tetragonal Mo3Co (P4/mmm), on the lattice of Fe3Co | r2SCAN | DOS within ~0.2 eV of EF: 0.760 states/eV per atom | average electron speed at the Fermi level: 5.305 10⁵ m/s | spin polarisation in the vicinity of the Fermi level: 5.98 % | maximum spin magnetic moment on a single atom: 1.409 Bohr magnetons
cubic NaWO3 | optB86b-vdW | DOS within ~0.2 eV of EF: 0.204 states/eV per atom
tetragonal Tl4PtNiH4 (P4/mmm) | revTPSS | DOS within ~0.2 eV of EF: 0.213 states/eV per atom
monoclinic W5Mo3 (P2), at 8 GPa | rSCAN | DOS within ~0.2 eV of EF: 0.456 states/eV per atom
Sn5Ge3 (Cm) | optB88-vdW | DOS within ~0.2 eV of EF: 0.070 states/eV per atom
tetragonal IrCoAl2 (P4/mmm), +2% uniaxial strain along [110] | PBE | DOS within ~0.2 eV of EF: 0.242 states/eV per atom | average electron speed at the Fermi level: 5.184 10⁵ m/s | spin polarisation in the vicinity of the Fermi level: 31.56 % | maximum spin magnetic moment on a single atom: 0.395 Bohr magnetons
hexagonal dicalcium germanide (Ca2Ge) (P6_3/mmc) | PBE+SOC | DOS within ~0.2 eV of EF: 0.086 states/eV per atom
tetragonal TiNbN2 (P4/mmm) | PBEsol | DOS within ~0.2 eV of EF: 0.471 states/eV per atom | average electron speed at the Fermi level: 7.599 10⁵ m/s